First-principles data

formula  symmetry  system  theory  remark  result  experimental value
In2AlAs2Sb  P3m1  -  PBE+D3(BJ)  doubtful: it includes the strain energy of another functional's geometry  formation energy -0.16 eV/atom  -
Mg3Zn5O8  Pm  La substituting for Mg (site 2 of 3), 1 in 6  PBEsol  -  lattice constant a 7.727 angstrom; length of lattice vector b 3.335 angstrom; unit-cell edge length c 7.727 angstrom; average nearest-neighbor distance at the 4-coordinate dopant site 2.260 angstrom; change in average atomic volume 4.608 %  -
trigonal NbMoS3Se  P3m1  As substitutional on Se, 1 in 4  PBE+D3(BJ)  -  lattice constant a 3.223 angstrom; unit-cell edge length c 12.27 angstrom; average nearest-neighbor distance at the 3-coordinate dopant site 2.708 angstrom; change in average atomic volume -0.721 %  -
trigonal TaSi2C3  P3m1  neutral Ta vacancy (site 1 of 2), 48-atom cell  LAK  -  average DOS within approximately ±0.4 eV of the Fermi level 0.156 states/eV per atom  -
rutile-type CrO2 (100)  -  6.6 Å film  PBEsol  -  avg. NN distance r_NN 1.822 angstrom; z_max − z_min of the slab's atomic positions 6.159 angstrom; shortest interatomic distance 1.782 angstrom  -
monoclinic YNbO4  P2/c  -  PBE  -  lattice constant a 5.133 angstrom; length of lattice vector b 5.487 angstrom; unit-cell edge length c 5.339 angstrom; volumetric mass density 5.458 g cm⁻³; avg. NN distance r_NN 1.978 angstrom; conventional unit-cell parameter β 95.89 degrees  YNbO4 (C2/c): density = 5.52 g/cm³
rock-salt ZnO (110)  -  13.8 Å film  BLYP  doubtful: it includes the strain energy of another functional's geometry  surface formation energy 1.11 J/m²  -
rhombohedral HfTiCO  R3m  Sn substitutional on Ti, 1 in 7  PBE  doubtful: it includes the strain energy of another functional's geometry  substitution energy E_sub 4.61 eV  -
monoclinic PbSi3C3Sn  Pm  -  rSCAN  -  average DOS within approximately ±0.4 eV of the Fermi level 0.223 states/eV per atom  -
tetragonal FePdNi2 (100)  I4/mmm  5.4 Å film  PBEsol  -  magnetic moment 1.20 μ_B/atom  -
rhombohedral CsCd4As3 (11-20)  R-3m  11.2 Å film  r²SCAN  -  surface formation energy 0.39 J/m²  -
MgSiO3  C2/m  (100) surface, 6.3 Å film  PBE  -  E_vac − E_CBM 2.88 eV  -
hexagonal Rb3Bi (0001)  P63/mmc  11.6 Å film  WC  -  surface formation energy 0.23 J/m²  -
hexagonal TaMoSe4  P-6m2  neutral antisite Mo on the Ta sublattice, 24-atom cell  rev-vdW-DF2  doubtful  average DOS within approximately ±0.4 eV of the Fermi level 0.312 states/eV per atom  -
orthorhombic Al2InN3  Cmc21  -  r²SCAN  -  v_t (polycrystal) 4.591 km s⁻¹; θ_D from the mean sound velocity 666.6 K  -
hexagonal HfGa (11-20)  P-6m2  10.9 Å film  LDA  -  average DOS within approximately ±0.2 eV of the Fermi level 0.836 states/eV per atom  -
Mg3Br4Cl2  -  two-dimensional (2D) nanosheet  rev-vdW-DF2  -  formation energy -1.73 eV/atom  -
orthorhombic TiO2  Pnma  vanadium substitutional on Ti, 1 in 8  r2SCAN+rVV10  -  net spin magnetization integrated over the cell 1 μ_B; highest spin moment of any atom 0.926 μ_B  -
trigonal CuGaSSe  P3m1  As substitutional on S, 25% As  PBE+D3(BJ)  -  average DOS within approximately ±0.4 eV of the Fermi level 0.193 states/eV per atom  -
omega-phase Ti (10-10)  -  14.5 Å film  PBEsol  -  electron work function 3.54 eV  Ti (P63/mmc): work function = 4.3 eV (approximate value)
tetragonal ScTaO4  I-4m2  -  PBEsol  -  mean atomic volume 13.1 Å³ per atom  -
WMo  Cmmm  (010) surface, 6.7 Å film  PBE  -  avg. NN distance r_NN 2.688 angstrom; z_max − z_min of the slab's atomic positions 4.359 angstrom; shortest interatomic distance 2.666 angstrom  -
ferroelectric LiNbO3  R3c  Hf substituting for Nb, 1 in 8  PBE  -  calculated largest energy gap near the Fermi level 3.363 eV; calculated energy of the lowest unoccupied state relative to the highest occupied state 0.000 eV  undoped LiNbO3 (R3c): band gap = 4.19 eV (ultraviolet reflectivity)
fcc Ir  Fm-3m  (001) surface, 7.7 Å film  PBE  doubtful: it includes the strain energy of another functional's geometry  surface formation energy 2.99 J/m²  -